DFT results

The reaction Si-H* + MoO2Cl2 → Si-Cl* + MoHO2Cl on Si0.5Ge0.5(100)(2×1) at 1 ML H coverage (one H on each dimer atom) (simulation cell cross-section 1.22 nm²) was studied in r2SCAN+rVV10 (remark: one random arrangement of the alloy), where its newly formed Si-Cl bond length in the product equals 2.08 angstrom.